Relaxed structures from a DFT study of an O vacancy near the interface of amorphous La2O3 on amorphous SiO2

They can include metastable forms and reference structures, such as a clean host or a free molecule. Learned potentials proposed many of the starting structures, and made any amorphous part.

A periodic cell (La36O123Si35), relaxed in r2SCAN:
194
Lattice="11 0 0 0 11 0 0 0 26.0342" pbc="T T T"
La 4.935 10.51 0.08
O 4.681 5.856 0.247
O 5.817 8.192 0.314
La 1.36 0.933 0.359
O 0.927 8.225 0.361
O 7.432 10.888 0.613
O 2.725 3.458 0.66
O 9.99 0.508 0.817
La 8.721 3.071 0.769
O 0.138 3.38 0.887
La 10.248 6.53 0.867
O 3.026 10.549 1.102
La 2.739 7.037 1.405
O 5.872 3.291 1.493
O 8.648 5.011 2.183
O 9.561 8.312 2.509
La 7.29 9.077 2.515
O 5.379 10.641 2.488
O 0.828 6.144 2.56
La 6.193 5.407 2.675
O 1.346 1.203 2.863
O 8.486 2.088 2.862
La 2.354 3.809 3.066
La 10.117 0.227 3.246
O 3.874 5.629 3.236
La 6.261 1.71 3.341
O 2.63 8.321 3.322
La 3.059 10.581 3.47
O 6.31 7.547 3.928
La 0.225 7.707 4.147
La 9.304 4.109 4.315
O 6.72 4.092 4.432
O 3.548 2.449 4.543
O 8.207 10.163 4.464
O 0.695 10.127 4.81
O 0.86 3.991 4.875
O 10.151 1.815 4.953
La 4.053 7.411 5.118
O 9.44 6.182 5.517
O 6.369 1.496 5.606
La 1.31 1.722 5.58
O 3.532 9.876 5.841
La 7.749 8.289 6.027
O 1.661 7.443 6.093
La 5.215 3.492 6.222
La 8.477 0.936 6.346
O 3.862 5.511 6.706
La 1.564 5.183 6.768
O 5.62 8.031 6.876
La 1.51 9.616 7.023
O 1.755 2.823 7.546
O 8.844 3.069 7.458
O 7.566 10.229 7.586
O 10.744 0.269 7.667
La 5.102 10.33 7.681
La 8.833 5.549 7.922
O 6.457 4.786 8.033
O 8.917 7.842 8.046
O 5.174 1.899 8.209
O 0.069 5.116 8.53
O 2.887 10.661 8.602
La 5.035 6.604 8.797
La 10.668 2.584 8.948
La 7.107 2.825 9.235
La 9.443 9.811 9.203
La 3.137 2.025 9.347
O 4.999 8.949 9.74
O 8.986 1.266 9.956
O 8.656 4.45 10.134
O 3.143 6.314 10.194
O 1.235 3.331 10.558
La 0.996 5.714 10.59
O 0.345 8.723 10.565
O 6.16 6.517 10.978
La 2.655 9.581 10.996
O 2.533 0.824 11.162
O 4.176 3.445 11.223
O 8.52 9.76 11.382
O 6.518 2.082 11.464
La 6.353 8.803 11.643
La 8.008 5.325 12.128
La 8.604 1.116 12.212
Si 5.366 2.932 12.214
La 4.274 5.894 12.411
O 10.437 6.107 12.473
O 4.769 10.348 12.511
La 1.994 2.442 12.63
La 10.286 8.726 12.741
O 5.953 4.256 12.919
O 2.758 7.634 12.896
O 1.647 4.846 13.019
O 10.933 1.591 13.129
O 1.341 9.988 13.102
O 4.574 1.964 13.279
O 8.686 3.316 13.25
O 8.209 7.591 13.338
Si 4.688 0.385 13.727
Si 0.351 5.543 13.718
O 5.718 7.501 13.701
O 9.506 10.7 14.029
O 3.267 0.266 14.516
Si 10.528 0.846 14.534
O 0.824 6.896 14.525
Si 2.378 7.471 14.469
Si 7.091 7.683 14.535
O 6.04 0.332 14.643
Si 1.944 10.31 14.56
O 10.485 4.577 14.694
Si 9.248 3.492 14.751
O 3.4 6.309 15.044
O 2.374 8.898 15.244
O 0.819 0.229 15.33
O 7.232 9.117 15.289
O 9.78 2.07 15.353
O 8.031 4.05 15.673
O 7.405 6.57 15.67
Si 6.637 10.477 15.908
O 5.452 4.91 16.109
Si 7.046 5.155 16.356
Si 4.021 5.649 16.445
O 7.777 0.32 16.709
O 2.957 4.482 16.878
O 5.406 10.19 16.895
O 4.223 6.769 17.549
O 0.902 3.016 17.731
Si 8.252 1.139 18.022
O 7.416 5.135 17.951
O 9.854 1.393 18.067
Si 2.332 3.676 18.127
O 7.481 2.559 18.167
Si 2.87 7.698 18.213
O 3.381 2.495 18.511
Si 5.083 9.912 18.462
O 3.767 9.078 18.627
Si 10.682 2.628 18.722
Si 8.013 3.933 18.855
O 9.638 3.871 18.887
O 6.457 9.232 19.099
O 4.855 0.372 19.185
O 7.91 0.369 19.392
O 1.991 4.583 19.43
Si 3.744 1.423 19.665
O 2.959 7.038 19.79
Si 7.557 9.951 20.033
O 2.396 0.664 20.162
O 0.273 2.237 20.192
O 8.982 9.201 20.314
O 7.507 4.05 20.402
Si 2.596 5.669 20.47
O 4.352 2.27 20.928
Si 1.063 1.066 20.99
O 3.937 4.951 21.067
O 0.03 10.836 21.107
O 0.338 8.25 21.236
Si 10.253 9.443 21.315
O 6.797 10.225 21.444
O 1.578 5.994 21.735
Si 4.368 3.614 21.809
Si 7.399 3.84 21.987
Si 1.379 7.525 22.244
O 2.893 8.174 22.309
O 1.589 1.569 22.454
O 8.009 2.41 22.502
O 5.836 3.833 22.461
O 8.094 5.053 22.799
O 9.602 9.464 22.799
Si 6.315 10.132 22.939
O 3.419 3.423 23.129
O 4.782 9.711 23.25
Si 3.877 8.389 23.541
O 6.39 0.585 23.667
Si 2.396 2.254 23.671
O 0.851 7.784 23.769
O 7.203 9.057 23.761
Si 7.579 1.694 23.896
O 4.874 7.182 23.954
Si 8.787 8.75 23.96
O 9.004 7.164 24.07
Si 8.31 5.701 24.259
O 8.828 0.901 24.579
O 1.268 3.031 24.592
O 3.314 1.413 24.716
O 0.961 10.351 24.76
O 3.043 8.687 24.922
O 7.027 2.752 24.962
O 6.881 5.968 25.037
Si 1.335 8.832 24.96
O 9.227 4.901 25.277
Si 5.584 6.892 25.409
O 9.196 9.356 25.409
La 4.865 3.586 25.517
O 1.329 5.555 25.855
Si 8.857 10.887 25.891
Si 1.318 3.974 25.971

A periodic cell (La36O123Si35, charge +1, net moment 1 μB), relaxed in r2SCAN:
194
Lattice="11 0 0 0 11 0 0 0 26.0342" pbc="T T T"
La 4.942 10.518 0.095
O 4.7 5.867 0.266
O 5.827 8.207 0.299
La 1.361 0.954 0.362
O 0.942 8.245 0.365
O 7.432 10.903 0.605
O 2.714 3.469 0.669
O 9.987 0.535 0.797
La 8.708 3.079 0.766
O 0.129 3.399 0.883
La 10.249 6.536 0.877
O 3.022 10.559 1.093
La 2.743 7.037 1.418
O 5.887 3.289 1.503
O 8.645 5.02 2.178
O 9.565 8.316 2.505
La 7.297 9.078 2.514
O 5.376 10.644 2.477
O 0.829 6.147 2.564
La 6.199 5.409 2.698
O 1.343 1.213 2.853
O 8.492 2.096 2.858
La 2.349 3.815 3.08
La 10.117 0.239 3.239
O 3.873 5.634 3.243
O 2.627 8.329 3.324
La 6.275 1.701 3.354
La 3.054 10.589 3.469
O 6.315 7.552 3.929
La 0.226 7.716 4.151
La 9.314 4.115 4.311
O 6.723 4.079 4.443
O 8.201 10.176 4.452
O 3.534 2.452 4.557
O 0.695 10.136 4.807
O 0.853 3.998 4.885
O 10.148 1.82 4.955
La 4.051 7.417 5.12
O 9.428 6.188 5.518
O 6.352 1.48 5.62
La 1.306 1.725 5.588
O 3.53 9.881 5.84
La 7.75 8.289 6.024
O 1.659 7.447 6.095
La 5.211 3.485 6.23
La 8.475 0.938 6.347
O 3.862 5.516 6.713
La 1.563 5.186 6.776
O 5.62 8.033 6.873
La 1.51 9.62 7.02
O 8.831 3.059 7.479
O 1.749 2.822 7.557
O 7.568 10.229 7.591
O 10.735 0.265 7.675
La 5.102 10.337 7.67
La 8.823 5.544 7.92
O 6.449 4.781 8.041
O 8.905 7.837 8.053
O 5.168 1.895 8.223
O 0.061 5.115 8.534
O 2.887 10.658 8.607
La 5.029 6.6 8.778
La 10.659 2.579 8.955
La 9.435 9.807 9.197
La 3.129 2.017 9.347
La 7.098 2.822 9.251
O 4.99 8.94 9.74
O 8.978 1.262 9.972
O 8.654 4.455 10.147
O 3.133 6.309 10.2
O 1.222 3.337 10.571
La 0.975 5.722 10.586
O 0.349 8.692 10.581
O 6.154 6.503 10.977
La 2.656 9.575 10.988
O 2.509 0.811 11.165
O 4.171 3.432 11.236
O 8.521 9.749 11.387
O 6.513 2.074 11.492
La 6.347 8.794 11.623
La 8.002 5.313 12.13
La 8.597 1.095 12.219
Si 5.355 2.92 12.235
La 4.268 5.881 12.367
O 10.444 6.099 12.509
O 4.761 10.343 12.495
La 1.974 2.438 12.618
La 10.281 8.714 12.736
O 5.938 4.248 12.942
O 2.777 7.623 12.938
O 1.673 4.846 13.035
O 10.932 1.545 13.135
O 1.355 9.938 13.141
O 8.704 3.309 13.247
O 4.55 1.948 13.297
O 8.196 7.592 13.35
Si 4.682 0.365 13.72
Si 0.369 5.522 13.736
O 5.695 7.512 13.699
O 9.502 10.662 14.058
Si 10.53 0.81 14.542
Si 2.382 7.461 14.491
Si 7.067 7.676 14.528
O 3.294 0.198 14.556
O 6.059 0.313 14.616
O 0.847 6.853 14.58
Si 1.949 10.274 14.595
Si 9.271 3.465 14.745
O 10.519 4.537 14.71
O 3.418 6.334 15.127
O 2.336 8.859 15.329
O 7.202 9.084 15.343
O 0.825 0.209 15.352
O 9.777 2.038 15.353
O 8.056 4.027 15.674
O 7.358 6.538 15.651
Si 6.625 10.474 15.895
O 5.454 4.827 16.117
Si 7.058 5.118 16.337
Si 4.061 5.606 16.441
O 7.735 0.304 16.75
O 5.352 10.232 16.871
O 2.936 4.572 16.988
O 4.386 6.735 17.539
O 0.901 2.979 17.683
O 7.415 5.146 17.937
Si 8.246 1.16 18.023
O 9.851 1.383 18.029
O 7.478 2.581 18.147
Si 2.296 3.649 18.143
O 3.392 2.512 18.501
Si 5.203 10.019 18.457
Si 10.678 2.611 18.686
Si 8.027 3.946 18.84
O 9.653 3.869 18.846
O 3.999 9.009 18.787
Si 4.166 7.409 18.999
O 6.596 9.333 19
O 4.879 0.428 19.187
O 7.944 0.463 19.45
O 1.871 4.476 19.482
O 2.76 6.905 19.636
Si 3.755 1.467 19.679
Si 7.641 10.011 20.035
O 2.423 0.682 20.162
O 0.272 2.216 20.152
O 9.056 9.254 20.281
O 7.539 4.077 20.387
Si 2.454 5.578 20.495
O 4.362 2.324 20.923
Si 1.084 1.093 20.992
O 3.862 4.977 21.043
O 0.08 10.85 21.147
O 0.367 8.27 21.23
Si 10.289 9.467 21.333
O 6.808 10.17 21.412
O 1.473 5.984 21.727
Si 4.367 3.663 21.814
Si 7.41 3.87 21.974
Si 1.357 7.523 22.268
O 2.912 8.071 22.28
O 1.612 1.636 22.431
O 5.837 3.928 22.412
O 7.973 2.422 22.481
O 8.121 5.066 22.791
O 9.598 9.463 22.791
Si 6.316 10.112 22.914
O 3.428 3.471 23.131
O 4.78 9.675 23.166
Si 3.885 8.364 23.522
O 6.379 0.575 23.616
Si 2.404 2.296 23.675
O 0.846 7.806 23.777
O 7.203 9.053 23.751
Si 7.556 1.693 23.875
O 4.877 7.166 23.959
Si 8.788 8.755 23.964
O 9.017 7.172 24.069
Si 8.323 5.708 24.259
O 8.809 0.902 24.552
O 1.27 3.064 24.586
O 3.321 1.446 24.705
O 0.964 10.372 24.748
O 6.996 2.744 24.941
O 3.045 8.706 24.883
O 6.892 5.974 25.03
Si 1.343 8.859 24.97
O 9.236 4.903 25.273
Si 5.597 6.896 25.415
O 9.198 9.372 25.404
La 4.86 3.593 25.556
O 1.333 5.575 25.852
Si 8.853 10.905 25.878
Si 1.311 3.994 25.976

A periodic cell (La36O123Si35), relaxed in r2SCAN:
194
Lattice="11 0 0 0 11 0 0 0 26.0342" pbc="T T T"
Si 1.337 3.892 0.072
La 4.9 10.437 0.053
O 5.69 8.088 0.257
O 0.931 8.183 0.283
La 1.319 0.85 0.429
O 7.391 10.823 0.567
O 9.952 0.434 0.794
La 8.687 2.981 0.767
O 2.704 3.349 0.838
O 0.089 3.27 0.896
La 10.297 6.457 0.894
O 3.005 10.437 1.062
La 2.782 7.035 1.377
O 6.072 3.276 1.541
O 8.764 4.983 2.182
O 5.369 10.565 2.434
La 7.237 8.993 2.48
O 0.87 6.11 2.588
O 9.515 8.315 2.573
O 8.584 2.041 2.848
La 6.453 5.319 2.8
O 1.272 0.911 2.889
O 4.09 5.737 2.922
La 10.047 0.049 3.279
La 2.722 3.822 3.324
La 6.33 1.541 3.443
O 2.691 8.294 3.391
La 3.112 10.621 3.47
O 6.39 7.493 4.038
O 4.028 2.174 4.089
La 9.643 3.915 4.2
La 0.195 7.583 4.224
O 7.897 10.278 4.368
O 6.952 4.042 4.56
O 1.004 3.654 4.882
O 0.326 9.858 4.921
O 10.11 1.663 5.038
La 4.008 7.155 4.961
O 3.592 4.925 5.614
O 10.005 5.782 5.641
O 6.294 1.422 5.787
La 1.231 1.502 5.803
O 3.01 10.677 5.977
O 1.811 7.35 6.104
La 7.411 8.541 6.091
La 5.34 3.492 6.227
La 8.457 1.007 6.477
La 1.45 5.113 6.789
O 5.255 8.182 6.863
La 1.319 9.434 7.077
O 8.733 3.089 7.619
O 10.586 0.169 7.737
O 1.501 2.769 7.747
O 7.383 10.306 7.665
La 4.857 10.567 7.695
La 8.816 5.604 7.792
O 8.875 7.925 7.812
O 6.286 4.95 8.078
O 5.017 2.029 8.338
O 10.925 5.229 8.636
O 2.785 10.015 8.688
O 2.911 5.383 8.874
La 4.844 6.785 9.055
La 10.569 2.8 9.221
La 9.312 9.817 9.185
La 7.02 2.961 9.313
La 3.158 2.923 9.432
O 5.17 9.122 9.795
O 8.877 1.36 10.086
O 8.586 4.533 10.18
La 1.188 6.081 10.488
O 0.163 8.564 10.538
O 1.139 3.689 10.797
La 2.835 9.815 10.911
O 2.609 1.227 10.987
O 6.154 6.566 11.127
O 3.211 7.272 11.122
O 8.51 9.825 11.44
O 6.541 2.413 11.634
O 4.18 3.804 11.562
La 6.376 8.861 11.677
La 8.041 5.34 12.175
La 8.53 1.131 12.284
O 4.83 10.548 12.415
Si 5.386 3.174 12.466
La 1.985 2.609 12.645
La 10.308 8.752 12.686
La 4.27 6.116 12.807
O 10.78 6.328 12.828
O 0.044 1.376 13.039
O 6.009 4.443 13.25
O 1.614 9.591 13.161
O 8.925 3.368 13.263
O 2.039 5.077 13.289
O 4.609 2.075 13.436
O 8.195 7.599 13.372
Si 4.746 0.459 13.72
O 5.687 7.757 13.884
Si 0.69 5.638 13.985
O 9.514 10.65 14.08
O 3.374 0.151 14.533
Si 10.63 0.733 14.483
O 6.133 0.287 14.591
Si 7.134 7.744 14.6
Si 2.094 10.137 14.588
Si 9.543 3.472 14.742
O 10.872 4.426 14.725
O 1.092 6.723 15.189
O 0.904 0.05 15.261
O 9.992 2.01 15.318
O 3.678 6.311 15.45
O 2.543 8.874 15.528
O 7.371 9.11 15.457
O 8.379 4.098 15.705
O 7.386 6.541 15.668
Si 6.717 10.505 15.901
Si 2.404 7.321 15.96
O 5.728 4.629 16.234
Si 7.303 5.103 16.371
Si 4.319 5.303 16.61
O 7.813 0.415 16.671
O 3.141 4.216 16.899
O 5.465 10.258 16.902
O 0.974 2.807 17.669
O 4.496 6.256 17.914
Si 8.277 1.155 18.023
O 7.676 5.186 17.96
O 9.887 1.299 18.129
Si 2.397 3.431 18.108
O 7.589 2.614 18.168
Si 3.304 7.362 18.194
Si 5.186 9.832 18.43
O 3.403 2.246 18.534
O 3.942 8.816 18.462
Si 10.774 2.516 18.726
O 9.81 3.817 18.88
Si 8.19 3.952 18.874
O 6.534 9.131 19.046
O 4.812 0.147 19.304
O 7.81 0.359 19.338
O 1.983 4.41 19.34
O 2.602 6.904 19.57
Si 3.753 1.264 19.768
Si 7.598 9.917 19.993
O 0.389 2.159 20.189
O 9.054 9.232 20.211
O 2.425 0.505 20.293
O 7.676 4.077 20.399
Si 2.456 5.526 20.409
O 4.357 2.228 20.93
O 3.835 4.913 21.008
Si 1.098 1.007 21.09
O 0.338 8.23 21.165
O 0.021 10.821 21.202
Si 10.25 9.415 21.315
O 6.844 10.128 21.398
O 1.449 5.921 21.63
Si 4.36 3.601 21.791
Si 7.436 3.825 21.97
Si 1.338 7.463 22.188
O 2.887 8.017 22.176
O 5.85 3.899 22.299
O 1.619 1.568 22.515
O 7.969 2.361 22.459
O 9.528 9.364 22.748
O 8.126 4.997 22.824
Si 6.289 10.08 22.878
O 4.737 9.665 23.035
O 3.462 3.391 23.128
Si 3.871 8.335 23.407
O 6.348 0.54 23.572
Si 2.452 2.234 23.742
O 0.832 7.745 23.697
O 4.92 7.177 23.799
O 7.148 9.026 23.753
Si 7.529 1.645 23.859
Si 8.729 8.69 23.952
O 8.96 7.115 24.057
Si 8.285 5.65 24.293
O 8.775 0.844 24.541
O 1.353 3.004 24.674
O 0.956 10.325 24.696
O 3.38 1.377 24.753
O 3.033 8.653 24.772
O 6.964 2.707 24.904
Si 1.33 8.806 24.895
O 6.84 5.914 25.024
O 9.205 4.869 25.313
Si 5.503 6.816 25.299
O 9.173 9.309 25.374
La 4.846 3.498 25.705
O 1.34 5.47 25.937
Si 8.821 10.835 25.863
O 4.493 5.779 26.006

A periodic cell (La36O123Si35, charge +2), relaxed in HSE06:
194
Lattice="11 0 0 0 11 0 0 0 26.0342" pbc="T T T"
O 4.686 5.865 0.211
La 5.018 10.494 0.189
O 5.784 8.206 0.304
La 1.398 1.001 0.362
O 0.986 8.268 0.36
O 2.676 3.479 0.685
O 7.479 10.867 0.657
O 10.024 0.555 0.797
La 8.725 3.135 0.77
O 0.103 3.442 0.865
La 10.273 6.558 0.901
O 3.067 10.653 1.109
La 2.767 7.046 1.404
O 5.835 3.319 1.527
O 8.646 5.031 2.194
O 9.592 8.278 2.484
O 5.411 10.656 2.51
O 0.873 6.193 2.561
La 7.36 9.089 2.603
La 6.194 5.433 2.707
O 1.342 1.253 2.846
O 8.488 2.117 2.837
La 2.357 3.876 3.094
La 10.139 0.335 3.232
O 3.873 5.677 3.208
La 6.279 1.754 3.335
O 2.626 8.371 3.307
La 3.063 10.623 3.472
O 6.313 7.558 3.939
La 0.323 7.825 4.084
La 9.27 4.146 4.333
O 6.682 4.093 4.423
O 8.3 10.12 4.488
O 3.506 2.494 4.567
O 0.766 10.205 4.779
O 0.852 4.049 4.889
O 10.129 1.863 4.963
La 4.06 7.436 5.122
O 6.394 1.52 5.579
La 1.307 1.787 5.552
O 9.247 6.119 5.617
O 3.561 9.854 5.84
O 1.616 7.463 6.082
La 7.756 8.224 6.075
La 5.218 3.473 6.235
La 8.465 0.893 6.332
O 3.846 5.524 6.691
La 1.559 5.205 6.782
O 5.606 7.996 6.888
La 1.52 9.648 6.99
O 1.748 2.8 7.548
O 8.796 2.984 7.535
O 7.553 10.204 7.587
O 10.714 0.212 7.685
La 5.098 10.273 7.699
La 8.798 5.494 7.966
O 6.413 4.725 8.052
O 8.827 7.782 8.123
O 5.159 1.85 8.213
O 0.046 5.065 8.527
O 2.881 10.627 8.607
La 5.02 6.553 8.756
La 10.652 2.501 8.913
La 9.405 9.774 9.203
La 3.126 1.973 9.319
La 7.084 2.766 9.254
O 4.96 8.895 9.747
O 8.992 1.226 9.989
O 8.596 4.413 10.176
O 3.123 6.202 10.16
O 1.205 3.276 10.549
La 0.971 5.61 10.567
O 0.311 8.75 10.583
O 6.129 6.469 10.979
La 2.622 9.565 10.965
O 2.504 0.777 11.147
O 4.16 3.371 11.233
O 8.475 9.724 11.389
O 6.506 2.026 11.508
La 6.318 8.758 11.614
La 7.979 5.269 12.129
La 8.607 1.077 12.204
Si 5.34 2.867 12.237
La 4.269 5.828 12.289
O 10.441 6.067 12.478
O 4.746 10.299 12.501
La 1.97 2.402 12.577
La 10.249 8.698 12.698
O 5.908 4.205 12.936
O 2.804 7.584 12.9
O 1.657 4.801 13.008
O 10.953 1.513 13.15
O 1.342 9.856 13.16
O 4.525 1.903 13.302
O 8.696 3.276 13.265
O 8.204 7.542 13.354
Si 4.654 0.32 13.717
Si 0.36 5.49 13.7
O 5.702 7.476 13.705
O 9.493 10.65 14.042
Si 2.38 7.424 14.43
Si 10.532 0.776 14.54
O 0.858 6.815 14.547
Si 7.074 7.646 14.518
O 3.276 0.137 14.567
O 6.016 0.275 14.631
Si 1.933 10.216 14.601
Si 9.288 3.437 14.744
O 10.521 4.521 14.697
O 3.415 6.285 15.084
O 2.35 8.79 15.334
O 7.21 9.058 15.336
O 0.806 0.136 15.364
O 9.804 2.018 15.361
O 8.085 4.017 15.693
O 7.354 6.534 15.677
Si 6.661 10.459 15.869
O 5.477 4.822 16.159
Si 7.099 5.108 16.35
Si 4.056 5.535 16.352
O 7.775 0.329 16.669
O 5.45 10.208 16.936
O 2.943 4.554 16.974
O 4.303 6.752 17.47
O 0.88 2.999 17.674
Si 8.255 1.149 17.971
O 7.417 5.131 17.957
O 9.855 1.371 18.059
Si 2.279 3.642 18.126
O 7.493 2.566 18.154
O 3.357 2.505 18.502
Si 5.242 10.067 18.503
Si 3.636 7.598 18.579
Si 10.67 2.614 18.689
O 3.915 9.11 18.722
Si 8.028 3.93 18.859
O 9.651 3.868 18.857
O 4.86 0.445 19.223
O 6.469 9.243 19.189
O 7.871 0.367 19.322
O 1.879 4.545 19.428
O 2.702 6.97 19.635
Si 3.737 1.497 19.704
O 0.303 2.247 20.141
Si 7.627 9.993 20.074
O 2.428 0.693 20.202
O 9.049 9.249 20.286
O 7.542 4.06 20.4
Si 2.433 5.585 20.502
O 4.353 2.398 20.898
Si 1.074 1.118 21.008
O 3.877 5.051 20.981
O 0.062 10.879 21.116
O 0.382 8.309 21.222
Si 10.286 9.493 21.333
O 6.892 10.307 21.468
O 1.463 6.027 21.705
Si 4.359 3.733 21.794
Si 7.402 3.884 21.994
Si 1.359 7.568 22.278
O 2.92 8.079 22.255
O 1.577 1.683 22.436
O 5.821 3.991 22.391
O 7.921 2.43 22.515
O 8.129 5.073 22.797
O 9.604 9.503 22.784
Si 6.326 10.161 22.94
O 3.367 3.567 23.059
O 4.793 9.687 23.069
Si 3.898 8.403 23.495
O 6.346 0.596 23.692
Si 2.375 2.386 23.657
O 0.861 7.854 23.775
O 7.212 9.095 23.759
Si 7.527 1.717 23.927
O 4.88 7.205 23.933
O 9.022 7.208 24.006
Si 8.796 8.789 23.958
Si 8.327 5.755 24.252
O 8.785 0.928 24.589
O 1.248 3.146 24.567
O 3.314 1.567 24.673
O 3.065 8.763 24.846
O 0.99 10.413 24.764
O 6.98 2.779 24.98
O 6.902 6.039 25.007
Si 1.369 8.904 24.976
O 9.232 4.971 25.284
Si 5.585 6.912 25.392
O 9.229 9.396 25.388
La 4.822 3.581 25.598
O 1.346 5.611 25.871
Si 8.88 10.916 25.902
Si 1.296 4.034 25.979

A periodic cell (La36O123Si35, charge +1, net moment 1 μB), relaxed in HSE06:
194
Lattice="11 0 0 0 11 0 0 0 26.0342" pbc="T T T"
O 4.68 5.859 0.219
La 4.987 10.491 0.156
O 5.78 8.201 0.32
La 1.388 0.97 0.363
O 0.962 8.239 0.36
O 2.691 3.458 0.688
O 7.463 10.865 0.651
O 10.014 0.529 0.819
La 8.729 3.116 0.767
O 0.113 3.404 0.865
La 10.267 6.545 0.893
O 3.053 10.611 1.116
La 2.756 7.045 1.401
O 5.835 3.32 1.521
O 8.65 5.016 2.195
O 9.576 8.268 2.494
O 5.4 10.659 2.507
O 0.862 6.179 2.565
La 7.34 9.089 2.586
La 6.193 5.428 2.692
O 8.483 2.106 2.842
O 1.345 1.23 2.863
La 2.365 3.867 3.087
La 10.134 0.311 3.242
O 3.875 5.667 3.213
La 6.27 1.75 3.323
O 2.622 8.351 3.314
La 3.062 10.6 3.47
O 6.306 7.558 3.934
La 0.294 7.788 4.101
La 9.271 4.139 4.328
O 6.692 4.105 4.422
O 8.282 10.123 4.485
O 3.515 2.497 4.564
O 0.746 10.177 4.789
O 0.858 4.035 4.884
O 10.133 1.854 4.962
La 4.057 7.426 5.122
La 1.311 1.777 5.546
O 6.398 1.529 5.569
O 9.299 6.136 5.59
O 3.555 9.851 5.841
O 1.623 7.454 6.088
La 7.752 8.239 6.066
La 5.225 3.482 6.23
La 8.461 0.905 6.33
O 3.849 5.519 6.69
La 1.563 5.195 6.777
O 5.608 8.001 6.887
La 1.518 9.64 6.993
O 1.755 2.799 7.54
O 8.807 3.001 7.517
O 7.553 10.207 7.573
O 10.72 0.224 7.68
La 5.096 10.273 7.702
O 6.428 4.745 8.04
La 8.815 5.508 7.957
O 8.846 7.795 8.103
O 5.17 1.866 8.206
O 0.056 5.066 8.524
O 2.884 10.636 8.599
La 5.026 6.564 8.775
La 10.661 2.506 8.906
La 7.095 2.788 9.248
La 9.413 9.786 9.201
La 3.136 1.982 9.32
O 4.972 8.906 9.741
O 8.994 1.242 9.975
O 8.597 4.438 10.162
O 3.135 6.212 10.165
O 1.219 3.269 10.539
La 0.993 5.6 10.575
O 0.312 8.783 10.565
O 6.131 6.486 10.981
La 2.625 9.573 10.974
O 2.529 0.788 11.145
O 4.163 3.385 11.229
O 8.481 9.739 11.377
O 6.509 2.035 11.485
La 6.329 8.771 11.629
La 7.987 5.292 12.13
La 8.61 1.095 12.2
Si 5.35 2.88 12.224
La 4.28 5.847 12.333
O 10.439 6.08 12.454
O 4.766 10.312 12.51
La 1.989 2.403 12.59
La 10.259 8.714 12.697
O 5.927 4.216 12.915
O 2.79 7.597 12.878
O 1.635 4.798 12.997
O 10.952 1.546 13.133
O 1.341 9.902 13.125
O 4.548 1.918 13.294
O 8.686 3.289 13.252
O 8.209 7.567 13.339
Si 4.673 0.337 13.726
Si 0.347 5.505 13.691
O 5.72 7.48 13.7
O 9.503 10.673 14.015
Si 2.38 7.431 14.422
O 3.269 0.177 14.538
Si 10.533 0.805 14.525
O 0.844 6.841 14.514
Si 7.091 7.663 14.523
O 6.024 0.292 14.648
Si 1.935 10.243 14.574
Si 9.261 3.458 14.742
O 10.488 4.551 14.684
O 3.402 6.281 15.044
O 0.808 0.164 15.338
O 9.795 2.038 15.344
O 2.351 8.819 15.281
O 7.226 9.084 15.314
O 8.052 4.028 15.677
O 7.397 6.549 15.666
Si 6.652 10.462 15.898
O 5.468 4.891 16.149
Si 7.081 5.135 16.355
Si 4.031 5.601 16.393
O 7.776 0.325 16.697
O 2.948 4.508 16.908
O 5.436 10.189 16.924
O 4.204 6.769 17.495
O 0.902 3.002 17.708
Si 8.259 1.145 18.003
O 7.436 5.134 17.952
O 9.86 1.386 18.062
Si 2.314 3.661 18.124
O 7.498 2.566 18.171
Si 3.135 7.709 18.304
O 3.379 2.508 18.511
Si 5.162 9.982 18.491
Si 10.684 2.621 18.708
O 3.841 9.104 18.673
Si 8.036 3.935 18.861
O 9.659 3.872 18.869
O 4.861 0.41 19.203
O 6.468 9.245 19.153
O 7.907 0.372 19.365
O 1.943 4.587 19.41
Si 3.75 1.463 19.685
O 2.829 7.021 19.732
Si 7.595 9.977 20.06
O 2.418 0.688 20.182
O 0.292 2.244 20.171
O 9.019 9.23 20.307
O 7.551 4.061 20.407
Si 2.521 5.642 20.479
O 4.361 2.335 20.915
Si 1.077 1.097 21.002
O 3.902 4.996 21.026
O 0.058 10.86 21.112
O 0.361 8.285 21.233
Si 10.274 9.475 21.328
O 6.847 10.274 21.461
O 1.528 6.018 21.718
Si 4.37 3.675 21.799
Si 7.41 3.875 21.995
Si 1.374 7.552 22.262
O 2.909 8.139 22.288
O 1.591 1.63 22.449
O 5.836 3.92 22.415
O 7.972 2.437 22.529
O 8.112 5.077 22.807
O 9.608 9.5 22.794
Si 6.325 10.156 22.945
O 3.412 3.488 23.1
O 4.791 9.712 23.174
Si 3.89 8.407 23.521
O 6.377 0.599 23.686
Si 2.394 2.324 23.666
O 0.862 7.825 23.772
O 7.213 9.087 23.763
Si 7.551 1.72 23.926
O 4.878 7.205 23.945
O 9.02 7.2 24.034
Si 8.797 8.782 23.959
Si 8.32 5.748 24.26
O 8.803 0.938 24.612
O 1.268 3.098 24.578
O 3.313 1.498 24.707
O 0.982 10.383 24.778
O 3.057 8.728 24.889
O 6.991 2.772 24.988
O 6.899 6.033 25.028
Si 1.357 8.868 24.971
O 9.223 4.957 25.291
Si 5.58 6.91 25.401
O 9.219 9.39 25.396
La 4.83 3.58 25.571
O 1.345 5.578 25.882
Si 8.872 10.906 25.909
Si 1.307 4 25.98
